DFT results

CaSmAlO4 (I4mm, tetragonal); r2SCAN; formation enthalpy -3.50 eV atom⁻¹